Simulation summary

[PET-OMAD-S (machine-learned potential)] AsC2GaTi4 in P-6m2: volume = 13 Å³ per atom
[DFT-HSE06] Co9NiIr2 in P-62m (remark: doubtful: the run may have ended in a false, metastable or unconverged electronic or spin state): volume = 12 Å³ per atom